First-principles data

Within PBEsol+D3(BJ), Na2O4SbTl [#121] is found to have an average electron effective mass of 0.83 m_0.
Within EAM (force field), the Ti-Pt compound Ti2Pt3 [#63] is found to have a bulk elastic modulus of 190 GPa.
Within optB88-vdW, AlIn4P2Sb3 [#5] is found to have a DOS within ~0.2 eV of E_F of 0.400 states/eV per atom.
Within DFT-PBEsol, the Ti-V-Pt compound TiVPt14 [#44] is found to have a DOS within ~0.4 eV of E_F of 1.228 states/eV per atom, a spin polarization P close to the Fermi level of 3.80 % and a maximum spin magnetic moment on a single atom of 0.325 Bohr magnetons.
Within DFT-PBEsol, the Mg-Sc-In compound Mg2ScIn3 [#65] is found to have a DOS within ~0.2 eV of E_F of 0.455 states/eV per atom.
the strontium aluminum germanide Sr3Al2Ge2 [#71] was studied in DFT-PBEsol, where its DOS within ~0.2 eV of E_F equals 0.296 states/eV per atom.
S3Se3Y2Zr2 [#6] was studied in DFT-PBEsol (remark: doubtful), where its DOS within ~0.2 eV of E_F equals 0.267 states/eV per atom.
Within DFT (LDA), the strontium iron zinc oxide Sr2FeZnO6 [#225] is found to have a DOS within ~0.2 eV of E_F of 0.476 states/eV per atom, a spin polarization P close to the Fermi level of -73.49 % and a maximum spin magnetic moment on a single atom of 2.157 Bohr magnetons.
C2N5Nb6Zr [#44] was studied in SevenNet-0 (machine-learned potential), where its lowest zone-center optical phonon frequency (negative if imaginary) equals -165.1 1/cm.
Within DFT-PBEsol, the iron cobalt nickel boride Fe2CoNiB4 [#38] (-0.5% isotropic strain within the (010) plane) is found to have a lattice parameter along the a axis of 5.983 Å, a b of 2.846 Å, a unit-cell parameter c of 7.191 Å, a mass per unit volume of 7.393 g/cm^3, a nearest-neighbor distance averaged over all atoms of 1.943 Å and a shortest B–neighbor distance in the first coordination shell of 1.814 Å.
Within r2SCAN+rVV10, the Pt-Ir-Ni compound PtIrNi [#156] is found to have a magnetic moment per atom of 0.6 Bohr magnetons per atom.
InVF6 [Fm-3m] was studied in DFT-r2SCAN (remark: doubtful: the average over energy may be far from the value at the Fermi level itself, and can even change the other way), where its DOS within ~0.2 eV of E_F equals 1.010 states/eV per atom.
Within DFT-r2SCAN, the cesium potassium arsenide CsKAs3 [#69] (lattice parameters set to CsKSb3 values) is found to have a nearest-neighbor distance averaged over all atoms of 2.984 Å and an average distance from the As site to its 2 nearest neighbors of 2.414 Å.
Within DFT-r2SCAN, the zirconium nickel germanide Zr3Ni4Ge4 [#71] (+2.4% isotropic strain within the (001) plane) is found to have a longest Ge bond length in the first coordination shell of 2.905 Å and an out-of-plane strain ε_⊥ for the (001) orientation of -1.354 %.
AsGaIn3N3 [#156] was studied in DFT-PBEsol, where its ΔH_f equals 0.0 eV per atom.
C6H10Cl4N4Pt [#2] (at a pressure of 0.5 GPa) was studied in r2SCAN+rVV10, where its average electron effective mass equals 2.59 m_0.